We ran PBEsol on HSE06 geometries on the point defect N_{O} in rutile germanium oxide (P42/mnm) (charge 0, spin 1/2, about C2v symmetry, nucleus: Ge with 5 O at 1.86 to 1.92 Å and 1 N at 1.91 Å, 1.91 Å from the atom with the most spin, mean of 2 alike) and found that its ⁷³Ge NQCC (eQV_zz/h) is 32.6 MHz and its local spin population from Voronoi analysis is -0.005 electrons.